| formula | symmetry | theory | remark | E_f [eV/atom] |
|---|---|---|---|---|
| tetragonal CaFe2PSi | No. 107 | r2SCAN-L | - | -0.60 |
| orthorhombic Al4Cu3W | No. 65 | r2SCAN+SOC | - | -0.15 |
| tetragonal Co4Cr | No. 87 | r2SCAN | doubtful | 0.14 |
| orthorhombic Al4PtRu3 | No. 47 | HSE06 | doubtful: it includes the strain energy of another functional's geometry | -1.03 |
| Zn5HgO6 | C2/m | PBEsol | - | -1.11 |
| NaRbBi2Te4 | C2 | r2SCAN | - | -0.61 |
| monoclinic I4K2RbTl | No. 10 | PET-OMat-S (machine-learned potential) | - | -1.40 |
| cubic AlGa3Pd4 | No. 229 | r2SCAN | - | -0.64 |
| rhombohedral InMgSrZn | No. 160 | r2SCAN | - | -0.27 |
| trigonal Al3AuP4 | No. 156 | SG4 | - | -0.25 |
| orthorhombic HfS4Sn | No. 30 | PBEsol | - | -0.88 |
| trigonal SeTeZn2 | No. 156 | r2SCAN | - | -0.67 |
| rhombohedral C2Sc3 | No. 167 | PBEsol | - | -0.48 |
| rhombohedral Cd2HgS5Zn2 | No. 160 | PBEsol | - | -0.60 |
| Mg2ScPd | F-43m | HSE06 | - | -0.46 |
| rhombohedral Ag2BaGa | No. 166 | SevenNet-l3i5 (machine-learned potential) | - | -0.29 |
| cubic Ba2O6PbZr | No. 225 | LDA | - | -2.92 |
| tetragonal Al2GaZr | No. 123 | PBEsol | - | -0.49 |
| Ta8Ni3C | P422 | r2SCAN+rVV10 | - | -0.20 |
| rhombohedral HfIn2N2 | No. 166 | BEEF-vdW | - | -0.58 |
| Ga2Al3N3As2 | Imm2 | r2SCAN | - | -0.61 |
| monoclinic CaCd2Li2Te4 | No. 12 | r2SCAN | - | -0.96 |
| orthorhombic Pb2SSe2Sn2Te | No. 47 | r2SCAN+rVV10 | - | -0.50 |
| Sc3Ag2Zn | P4/mmm | r2SCAN | - | -0.33 |